Computed values

harmonic transition-state theory on optB88-vdW//rev-vdW-DF2 predicts that the reaction Ru(C6H6)(chd)* → Ru(C6H6)* + chd* on Ru(0001) precovered with 7.5 CO per nm² (1.59 nm² cell, chd: 1,3-cyclohexadiene) (remark: the same calculation in rev-vdW-DF2 missed its lab check on clean surfaces' barriers; the barrier may be too high, as the path starts above the reactants' lowest state; the path may rise further; any barrier to entering the layer is left out; only an estimate, as no saddle converged; may be too fast, as any rise to the separated fragments isn't counted) has a log10 γ (reaction probability per gas-phase collision with the surface, no blocking by the layer, 300 °C) of -8.1.

harmonic transition-state theory on rev-vdW-DF2 predicts that the reaction NH3* → NH2* + H* on Mo(321) precovered with 3.0 (CH3)3CN per nm² (1.67 nm² cell) (remark: this method missed its lab check on clean surfaces' barriers; the layer has a lower arrangement that the search missed; counts from the reactant's rearranged layer; the top may be too high, as its layer is in a higher form than the reactant's; the search may have missed a lower arrangement of the layer; any barrier to entering the layer is left out) has a log10 γ (reaction probability per gas-phase collision with the surface, no blocking by the layer, 300 °C) of -0.2.

harmonic transition-state theory on rev-vdW-DF2 predicts that the reaction HCOOH* → COOH* + H* on Ir(111) precovered with 7.8 CO per nm² (1.03 nm² cell) (remark: this method missed its lab check on clean surfaces' barriers; the layer rearranges into a higher form than its reference, and a lower one may exist; any barrier to entering the layer is left out; the saddle is mainly another motion than the bond's breaking) has a log10 γ (reaction probability per gas-phase collision with the surface, no blocking by the layer, 300 °C) of -6.6.

harmonic transition-state theory on optB88-vdW//rev-vdW-DF2 gives Rh(acac)(CO)<sub>2</sub>* → Rh(acac)(CO)* + CO* on Rh(111) with 11.4 Al per nm² preadsorbed (1.57 nm² cell, acac: acetylacetonate) (remark: the same calculation in rev-vdW-DF2 missed its lab check on clean surfaces' barriers; the layer has a lower arrangement that the search missed; the surface itself rearranges; the search may have missed a lower arrangement of the layer; may be too fast, as any rise to the separated fragments isn't counted) a base-10 logarithm of the reactive sticking coefficient at 300 °C of 0.0.

harmonic transition-state theory on rev-vdW-DF2 predicts that the reaction Ru(Me-amd)2(CO)2* → Ru(Me-amd)(CO)2* + Me-amd* on Al-terminated RuAl(100) precovered with 22.3 Ru per nm² (1.61 nm² cell, Me-amd: N,N'-dimethylacetamidinate) (remark: this method missed its lab check on clean surfaces' barriers; the surface itself rearranges; the layer rearranges into a higher form than its reference, and a lower one may exist; the search may have missed a lower arrangement of the layer; no saddle, as the path falls straight to the products; may be too fast, as any rise to the separated fragments isn't counted) has a base-10 logarithm of the reactive sticking coefficient at 300 °C of 0.0.

harmonic transition-state theory on RPBE//rev-vdW-DF2 gives the reaction Ni(iPr-amd)2* → Ni(CH3CH(CH3)NC(CH2)NCH(CH3)CH3)(iPr-amd)* + H* on Ni/Si-terminated NiSi(111) precovered with 0.6 iPr-amd per nm² (1.54 nm² cell, iPr-amd: N,N'-diisopropylacetamidinate) (remark: may be too fast, as any rise to the separated fragments isn't counted) a log10 γ (reaction probability per gas-phase collision with the surface, no blocking by the layer, 300 °C) of -36.8.

harmonic transition-state theory on optB88-vdW//rev-vdW-DF2 gives SiH<sub>3</sub>Cl* → SiH<sub>2</sub>Cl* + H* on the Si-terminated tetragonal MoSi<sub>2</sub>(112) surface with 4.0 PF<sub>3</sub>/nm² preadsorbed (supercell area of 1.24 nm²) (remark: the same calculation in rev-vdW-DF2 missed its lab check on clean surfaces' barriers; the layer has a lower arrangement that the search missed; the search may have missed a lower arrangement of the layer) a log10 γ (reaction probability per gas-phase collision with the surface, no blocking by the layer, 300 °C) of -3.6.

harmonic transition-state theory on rev-vdW-DF2 predicts that the reaction AlH(CH3)2* → AlH(CH3)* + CH3* on Al/Ni-terminated NiAl(110) precovered with 2.4 dmap per nm² (1.64 nm² cell, dmap: 1-dimethylamino-2-propoxide) (remark: this method missed its lab check on clean surfaces' barriers; the layer has a lower arrangement that the search missed; any barrier to entering the layer is left out) has a log10 γ (reaction probability per gas-phase collision with the surface, no blocking by the layer, 300 °C) of 0.0.